clean amorphous Al2O3 surface, surface Al atom (bonded to 2 O, and to F and C of the adsorbate; 0.1 Å above the adsorbate-free surface's top heavy atom) beside reacted CF2 (split into CF (on Al and O) and F (on Al)), coverage 0.90 × 10¹⁴ cm⁻² / PBEsol ΔSCF on r2SCAN+rVV10 geometries (remark: its lab check passed, but had no case like this; one small patch, and a learned potential made the glass; its calibration, in a metal, may not carry over; other products may be lower) / core-level Al 2p3/2 binding energy (from the vacuum level of the adsorbate-free surface, calibrated to one measured line): 79.29 eV
AlN(0001) with a 3:4 ratio of adsorbed F to top-layer Al, surface Al atom (bonded to 3 N and F; 1.8 Å below the adsorbate-free surface's top heavy atom) beside intact adsorbed HCl, coverage 1.00 × 10¹⁴ cm⁻² / PBEsol ΔSCF on r2SCAN+rVV10 geometries (remark: its lab check passed, but had no case like this; the slab has an unscreened polarization field; the slab's own field lowers the top's lines by roughly 0.55 eV against the substrate's; its calibration, in a metal, may not carry over; at best metastable, as a reacted form is lower; a bond of the surface opens) / core-level Al 2p3/2 binding energy (from the vacuum level of the adsorbate-free surface, calibrated to one measured line): 80.92 eV